Calculated properties

1. melt-quenched amorphous Mo55W5B40: r2SCAN (remark: a learned potential made the glass) ρ 9.212 g/cc, mean coordination number 11.4, mean bond length 2.568 angstrom, per-atom formation energy -0.0811 eV/atom
2. amorphous Ti54Bi40Ba6 oxide: r2SCAN+rVV10 (remark: a learned potential made the glass) ρ 6.252 g/cc, Young modulus 75.8 GPa, mean coordination of the cations 5.75, mean bond length 2.177 angstrom, per-atom formation energy -2.61 eV/atom